First-principles data

* the reaction MoCp2* + O* → Mo(Cp)* + cyclo[CH(O)CHCHCHCH]* on Mo(110): harmonic transition-state theory on r²SCAN+rVV10//rev-vdW-DF2 (remark: the same calculation in rev-vdW-DF2 missed its lab check on barriers; only an estimate, as no saddle converged) log10 k$_{fwd}$ (s⁻¹ per site, unit coverages) at 200 °C -10.6, log10 k$_{fwd}$ (s⁻¹ per site, unit coverages) at 300 °C -6.4, log10 k$_{fwd}$ (s⁻¹ per site, unit coverages) at 400 °C -3.5, lg(k$_{rev}$/s⁻¹) at 300 °C, site-normalised, unit coverages 8.7
* Rh [Fm-3m], B step (close-packed, with a triangular microfacet) on the (111) surface, unreconstructed, one layer high, from the vicinal (775) surface with terraces 14.6 Å wide: r²SCAN+rVV10 on rescaled PBEsol geometries (remark: this method missed its lab check; run without spin, though a magnetic state lies lower) step formation energy E$_{step}$ per unit cell along the step 512 meV, ledge energy per unit length 190.8 meV/Å
* a-In–Ga–Zn–O with cation ratio In:Ga:Zn = 1:1:4, O atom (bonded to 1 In, 1 Ga and 1 Zn at 1.79 to 2.09 Å), defect-free, quenched sample 4: r²SCAN with semicore states (remark: such values missed their lab check; a learned potential made the glass) ¹⁷O QCC (C_Q) 4.28 MHz
* O adsorbed on clean Cu(100), coverage 15.8 nm⁻², removal of one surface atom as CuO(g), 1.01 nm² cell: rev-vdW-DF2//r²SCAN+rVV10 (remark: not checked against measurements; a rebuilt layer, which a real surface needn't reach; an upper bound; r2SCAN+rVV10's magnetism here may be an artefact) energy required for removal at the least strongly held site found, any ligands being taken from the surface 4.58 eV
* Al(N(CH$_3$)$_2$)3* + TaCl$_5$* → Al(N(CH$_3$)$_2$)3Cl* + TaCl$_4$* on the Al-terminated Al$_3$Ta(110) surface: harmonic transition-state theory on rev-vdW-DF2 (remark: this method missed its lab check on barriers) log10 k$_{fwd}$ (s⁻¹ per site, unit coverages) at 200 °C -0.1, log10 k$_{fwd}$ (s⁻¹ per site, unit coverages) at 300 °C 2.3, log10 k$_{fwd}$ (s⁻¹ per site, unit coverages) at 400 °C 3.9
* gaseous Hf(OMe)4(PH3), name: tetramethoxo(phosphine)hafnium: binary-encounter-Bethe (BEB) theory on Hartree-Fock orbitals with an ωB97M-V threshold (remark: not checked against measurements; Hartree-Fock's electronic state may differ from DFT's) total electron ionization cross section at 10 eV 0.0980 Å², total electron ionization cross section at 12 eV 0.592 Å², total electron ionization cross section at 15 eV 2.68 Å², total electron ionization cross section at 20 eV 7.82 Å², total electron ionization cross section at 30 eV 16.0 Å², total electron ionization cross section at 50 eV 23.3 Å²
* 4-atom Ni cluster on TiN(111) terminated by a complete O layer at the positions of the next N layer, lowest form found, unreacted with the surface: r²SCAN+rVV10 (remark: this method missed its lab check; an idealized termination) average adatom–adatom binding energy per atom of the cluster, isolated-adatom reference (positive = attractive) 0.55 eV, E_(N−1) + E$_1$ − E$_N$ (adsorbed clusters and isolated adatom) 0.78 eV, energy per atom relative to the bulk metal 1.78 eV, E$_b$ = (E$_{slab}$ + n E$_{atom}$ − E$_{cluster}$/slab)/n 3.07 eV
* gas-phase reaction Ca(NMe2)2 → CaH(NMe2) + MeN=CH2: transition-state theory on r²SCAN-D4//PBE0-D3(BJ) (remark: not checked against measurements; the saddle lies below the separated products) decadic logarithm of k∞ in s⁻¹ at a temperature of 200 °C 0.2, decadic logarithm of k∞ in s⁻¹ at a temperature of 300 °C 3.6, decadic logarithm of k∞ in s⁻¹ at a temperature of 400 °C 5.9
* gas-phase reaction Al(acac)3 + H2O → Al(OH)(acac)2 + Hacac, acac: acetylacetonato: transition-state theory on ωB97M(2)//ωB97M-V (remark: not checked against measurements; the barrier from the reactants' complex may be much higher) log10(k′/s⁻¹), with k′ the pseudo-first-order rate constant at 100 Pa co-reactant and 200 °C -7.4, log10(k′/s⁻¹), with k′ the pseudo-first-order rate constant at 100 Pa co-reactant and 300 °C -5.7, log10(k′/s⁻¹), with k′ the pseudo-first-order rate constant at 100 Pa co-reactant and 400 °C -4.5
* hydroxylated alpha-Al$_2$O$_3$ (0001) surface with 15.3 bridging OH groups per square nanometre, reaction O-AlMe(OiPr)* → O-AlMe(OH)* + MeCH=CH2 (alkene elimination; following O-H* + AlMe2(OiPr) → O-AlMe(OiPr)* + CH4; the grafted Al is bonded to one O and one OH of the surface), 1.37 nm² cell: ωB97M-V//r²SCAN+rVV10 (remark: not checked against measurements) E$_a$ 2.20 eV, backward barrier from the adsorbed products 1.82 eV
* second transition state in the aqueous cleavage of the Si-O bond of SiF3-OB(OH)3⁻ (a cluster model of borosilicate glass) by water (helped by H3PO4), 3 further explicit waters, etchant at 1 mol/L, associative path; at this point: H transfer: B3LYP-D4/C-PCM d(Si–O) for the bond to the leaving group 1.646 Å, magnitude of the imaginary vibrational frequency 515 cm⁻¹
* wurtzite Al$_{0.67}$Sc$_{0.33}$N with 8.33% Ca on the cation sublattice and 8.33% O on the anion sublattice, stress-free, one quasi-random Al28Sc16Ca4N44O4 cell: HSE κ$_⊥$ (static, perpendicular to c, fixed strain) 9.46, κ$_{33}$ (static, fixed strain) 12.86